r2SCAN+rVV10 predicts that K2InPuCl6 (P21/c, no. 14) has a magnetization M of 0.50 Bohr magnetons per atom.
r2SCAN predicts that Y3UN4 (I4/mmm, no. 139) has an E_f of -1.85 eV per atom.
r2SCAN+rVV10 gives C10H8Br2Cl2N2Pt (P-1, no. 2) a convex hull distance ΔE_hull of 288 meV per atom, an E_coh of 4.78 eV per atom, a ρ_calc of 3.03 g/cm³ and a ΔHf (incl. SOC) of -0.090 eV per atom.
r2SCAN gives VMn2Pd5 (Pbam, no. 55) a Drude plasma frequency of 3.71 eV, a Fermi-surface rms average of vF of 3.41 ×10⁵ m/s, a ρ0 × λ of 15.5 ×10⁻¹⁶ Ω m², an ωp,min of 3.30 eV, a highest plasma frequency ωp in any direction of 4.31 eV and a ρλ product along the best axis of 12.2 ×10⁻¹⁶ Ω m².
r2SCAN+rVV10 gives Hg3ZrSe2Br6 (P21/c, no. 14) an effective mass of holes at 2° to the a-axis of 1.4 m_0, a m*h,b of 3.4 m_0 and a hole effective mass at 2° from the c* axis of 5.3 m_0.
GW (G0W0 from r2SCAN) predicts that BaBiO(BO3) (Pnma, no. 62) has a calculated band gap of 5.72 eV.
r2SCAN gives AgGa5Al6 (C2/m, no. 12) an E_f of 0.08 eV per atom.
r2SCAN gives Ti4GeSiC2 (P-6m2, no. 187) (remark: metallic, and in good metals electrons carry most of the heat) an electronic heat conductivity λe at 300 K by the Wiedemann–Franz–Lorenz law of 35 W/m-K, a B/G ratio of 1.40, a longitudinal sound velocity of 8.13 km/s, a shear wave velocity of 4.92 km/s, a Debye-averaged speed of sound of 5.44 km/s, a Debye temperature of 687 K and a minimum lattice thermal conductivity κ_min of 1.8 W/m-K.
r2SCAN predicts that BaMg3Ag2 (C2/m, no. 12) has an interband ε2 at 3 eV of 4.6 and an interband ε2 at 5 eV of 2.1.
r2SCAN gives Rh2AgZn3 (Cmmm, no. 65) an interband ε2 at 3 eV of 10 and an interband ε2 at 5 eV of 6.5.
r2SCAN predicts that NaLiTi3O7 (Fmmm, no. 69) has a cell volume per atom of 11.0 Å³ per atom.
r2SCAN+rVV10 predicts that PtSO4 (platinum(II) sulfate) (I222, no. 23) has a cell volume per atom of 13.3 Å³ per atom.
r2SCAN predicts that TaNbP (Pnma, no. 62) has a magnitude of CQ(Nb) of 8.54 MHz, a highest pure quadrupole resonance frequency of niobium of 1.42 MHz, an EFG Vzz (P) of 2.67 ×10²¹ V/m² and a P quadrupolar asymmetry parameter ηQ of 0.38.
r2SCAN gives CsCuHfS3 (Cmcm, no. 63) an EFG Vzz (Cs) of 9.53 ×10²¹ V/m², a Cs quadrupolar asymmetry parameter ηQ of 0.76, a magnitude of CQ(Cs) of 0.790 MHz, a highest pure quadrupole resonance frequency of cesium of 0.159 MHz, an EFG Vzz (Cu) of 0.73 ×10²¹ V/m² and a Cu quadrupolar asymmetry parameter ηQ of 0.23.
r2SCAN gives Rh4AsP (R-3m, no. 166) a reflectance (λ = 450 nm) of 47 %, a reflectance (λ = 550 nm) of 49 %, a reflectance (λ = 633 nm) of 49 % and a reflectance (λ = 650 nm) of 49 %.
r2SCAN predicts that Y3Pt4Si4 (Immm, no. 71) has an interband ε2 at 3 eV of 14 and an interband ε2 at 5 eV of 9.5.
r2SCAN gives BaIrF6 (R-3) a convex hull distance ΔE_hull of 68 meV per atom, an E_coh of 4.46 eV per atom, a ρ_calc of 5.61 g/cm³ and a ΔHf (incl. SOC) of -2.688 eV per atom.
r2SCAN gives Ir7Sn4B3 (P63/m) a shortest Ir–B distance of 2.14 Å and a shortest Ir–Sn distance of 2.70 Å.
r2SCAN predicts that BaCu2GaAl2 (Cmcm, no. 63) has an unscreened Drude plasma frequency ħω_p of 3.12 eV, a smallest principal value of unscreened ħω_p of 1.88 eV, a first (lowest) plasmon energy of 12.04 eV, a solar-weighted absorptance of an optically thick sample of 42 %, a daylight transmission at 10 nm thickness of 17 % and a hyperbolic window width of 0.00 eV.
r2SCAN predicts that Ti2FeGa (P4/mmm, no. 123) has a wavelength of the dip in reflectivity of 460 nm and a dip reflectivity R_dip of 50 %.
r2SCAN gives HoFe2Si2 (I4/mmm, no. 139) a cell volume per atom of 15.4 Å³ per atom.
r2SCAN predicts that Sr2Ca3Sn4 (P21/c, no. 14) has a nearest-neighbour Sn–Sn distance of 2.89 Å, a shortest Ca–Sn distance of 3.21 Å and a shortest Sr–Sn distance of 3.42 Å.
r2SCAN+U predicts that MgCrV(PO4)2F2 (P-1, no. 2) has a Néel temperature of 13 K, a TMF of 20 K, a paramagnetic Curie temperature θp of 12 K, a magnon bandwidth W of 8.1 meV, a spin-wave velocity vsw (maximum) of 0.75 km/s and a lowest spin-wave speed c_min of 0.33 km/s.
r2SCAN predicts that NaCdIn2(PO4)3 (C2/c, no. 15) has an effective mass of holes at 12° to the a-axis of 5.2 m_0, a m*h,b of 7.7 m_0 and a hole effective mass at 12° from the c* axis of 26 m_0.
r2SCAN+SOC predicts that K2AgRhBr6 (P-3m1, no. 164) has a valence-band spin-splitting energy of 0.00 meV, a valence-band spin-splitting coefficient α of 0.00 eV Å, a spin-splitting energy ΔE (CB) of 0.00 meV and a conduction-band spin-splitting constant α of 0.00 eV Å.
r2SCAN shifted to the HSE06 gap predicts that Li2O2 (dilithium peroxide) (C2/m, no. 12) has a long-wavelength refractive index of 1.60, an optical permittivity ε_opt of 2.57, a n at 589 nm of 1.62, an optical anisotropy Δn in the long-wavelength limit of 0.321, a Δn at 589 nm of 0.338 and an Abbe number Vd of 47.
HSE06 predicts that KH3Cl4 (R-3c, no. 167) has a calculated band gap of 7.07 eV.
r2SCAN predicts that NbAu4 (I4/mmm, no. 139) has a bulk elastic modulus of 162 GPa.
r2SCAN+rVV10 predicts that Rb3U3ZrS8 (R-3m) has a magnitude of the U spin magnetic moment with spin-orbit coupling of 2.26 μ_B, a magnitude of the Zr spin magnetic moment with spin-orbit coupling of 0.26 μ_B and a total spin moment (SOC included) of 8.64 μB per formula unit.
r2SCAN+rVV10 gives Rb2AgVS4 (Fddd) a conduction-band effective mass along a of 4.1 m_0, an electron mass parallel to the b-axis of 4.5 m_0 and an electron effective mass along [001] of 8.4 m_0.
r2SCAN predicts that La2Ni3Sb4 (P-4m2, no. 115) has a worst-axis ρ0λ of 27.8 ×10⁻¹⁶ Ω m².
r2SCAN predicts that YBi2TaO8 (Cmmm, no. 65) has a 5d-projected electron count per Ta site in the occupied bands of 2.3, an EF-referenced center of mass of the occupied Ta 5d partial DOS of -4.72 eV, a 2p-projected electron count per O site in the occupied bands of 4.9 and an EF-referenced center of mass of the occupied O 2p partial DOS of -3.48 eV.